DFT results

formula & system & theory & remark & result \\
\hline
Sn at the Σ9 symmetric tilt boundary with GB plane (221) and tilt axis [1-10] in bcc Mo & one Mo atom replaced by solute per 0.89 nm² of GB, 1.1 Å from the boundary plane & r2SCAN & this method missed its lab check & energy of the segregated solute minus that of the solute on a substitutional site in bulk Mo -0.57 eV \\
Sr in place of Zr at the 180° domain wall on (010) in polar orthorhombic (Pca21) ZrO2 & with the tetragonal pattern kept and the polar layers in register, charge -2, defect at (0, 0, 0) of the non-polar parent's cell, one defect per 54 Å² of wall & r2SCAN+rVV10 & not checked against measurements; the periodic cell distorts the wall's potential step; uncorrected for its images' field, which can attract the wall & absolute difference in defect energy between the two domains 0.000 eV \\
the aqueous oxidation of the Si-C bond of SiF3-CH3 (a cluster model of a low-k organosilicate) by H2O2 with F⁻ & 3 further explicit waters, etchant at 1 mol/L, its parts already together, multistep oxidation & ωB97M-V/SMD//B3LYP-D4 & this method missed its lab check & ΔE_el(separated reactants → reactant complex) -19.1 kJ mol⁻¹; E_el(TS1) − E_el(separated reactants) for Si–O bond formation with H transfer -6.9 kJ mol⁻¹; E_el(adduct intermediate) − E_el(separated reactants) -21.4 kJ mol⁻¹; electronic energy of the post-reaction complex with respect to the separated reactants -408.3 kJ mol⁻¹ \\
fcc Ir(111) under a thin melt-quenched TaN layer & layer of 45 atoms per nm², mean of 2 samples, 102 Å² surface cell & r2SCAN & a learned potential made the layer & mean Ir-Ta bond length between added atoms and substrate 2.87 angstrom \\